DFT-r2SCAN run on Sc at the Σ19 (116)[1-10] symmetric tilt grain boundary in bcc Mo, one solute atom per 0.61 nm² (remark: only its sign was checked against measurements) finished: change in ideal work of separation per segregant atom, Rice-Wang thermodynamic model, segregant remaining at its as-fractured site (negative if embrittling) = 0.40 eV, work of separation with solute minus that without, per area (solute not moved to another surface site after cleavage) = 0.10 J/m²